DFT results

According to r2SCAN+rVV10, InTeI (space group P21/c) has an electron mass within layers of 0.67 m_e, an electron density of states mass of 0.87 m_e, an effective density of conduction states at 300 K of 2e+19 per cm³, a distance to the next conduction band of 0.09 eV, a hole mass of 1.1 m_e and a hole mass within layers of 1.2 m_e.
At the r2SCAN meta-GGA level, KBeAs (potassium beryllium arsenide) (space group P-6m2) shows a nearest neighbours (Be–As) of 2.24 Å and a nearest neighbours (K–Be) of 3.44 Å.